Within PBE+D3(BJ), rhombohedral Mo1 S4 W1 (R3m) (ε_biax = +2.4% in the (0001) plane, all other strains zero) is found to have an average nearest-neighbor distance of 2.421 Å, a shortest center-to-vertex distance in the S coordination polyhedron of 2.418 Å and a d_max from S to its first coordination shell of 2.425 Å.

Within LDA, tetragonal N5 Ti8 (P4̄m2) (+1.5% biaxial strain parallel to (100)) is found to have an average DOS within approximately ±0.4 eV of the Fermi level of 0.569 states/eV per atom.

Within LDA, rhombohedral Al8 As1 P7 (R3m) is found to have a formation energy from the elements of -0.62 eV per atom.

Al4PAs3 (R3m) (-1.5% biaxial strain in the (0001) plane) was studied in PET-MAD-S 1.6 (machine-learned potential), where its mean atomic volume equals 21.8 A^3/atom.

H2CdGeO4 (Pm) (+1% biaxial strain in the (001) plane) was studied in HSE06@PBE, where its computed band-gap energy equals 2.95 eV.

Within r2SCAN, trigonal Ge1 Si4 Sn1 (P3m1) is found to have a mean atomic volume of 22.8 A^3/atom.

monoclinic Al3 Ga3 In2 N8 (Pm) (-1% biaxial strain parallel to (001)) was studied in PBEsol, where its hole eff. mass (directional harmonic avg.) equals 0.598 mₑ, its elastic strain energy equals 2.882 meV/atom and its direction-averaged in-plane stress σ_ip (positive for tension) equals -3.754 GPa.

monoclinic Ge3 O8 Si1 (P2) (ε_biax = +1% in the (001) plane, all other strains zero) was studied in r2SCAN, where its average nearest-neighbor distance equals 1.831 Å, its shortest center-to-vertex distance in the Ge coordination polyhedron equals 1.853 Å and its d_max from Ge to its first coordination shell equals 1.983 Å.

Within r2SCAN+rVV10, a nanosheet of Br5 Cr2 I1 (-1% in-plane biaxial strain) (remark: doubtful) is found to have a valence band maximum below the vacuum level of 6.66 eV.

Within PBEsol, HgMnSSe (Cm) (+4.5% biaxial strain in the (001) plane) is found to have a d_max from Mn to its first coordination shell of 2.559 Å and a (001) out-of-plane strain of -4.122 %.

rhombohedral Bi1 Fe2 O6 Ti1 (R3) (uniaxial strain ε = -2.25% along [112̄0]) was studied in PBE (remark: doubtful: the cells may differ in a second way, such as a distortion that only some of them made, so their differences needn't come from the stated change), where its magnetization M equals 0.04 μB/atom.

cubic Te2 Zr1 (Pa3̄) was studied in PBE+D3(BJ), where its mean atomic volume equals 29.4 A^3/atom.

orthorhombic As2 Ga3 P1 (Imm2) (shear strain of +3.38% between the [010] and [100] directions) was studied in HSE06@PBE, where its computed minimum direct band gap equals 1.628 eV.

Within PBEsol, hexagonal InGaO₃ (P6₃/mmc) (constrained to the LuGaO₃ lattice) is found to have an average nearest-neighbor distance of 1.983 Å and a mean bond length between the In site and its 6 nearest neighbours of 2.202 Å.

NaCl-type CsBr was studied in r2SCAN, where its mean atomic volume equals 49.0 A^3/atom.

Within HSE06@PBE, CuPt-ordered AlGaAs2 (R3m) is found to have a computed minimum direct band gap of 1.359 eV.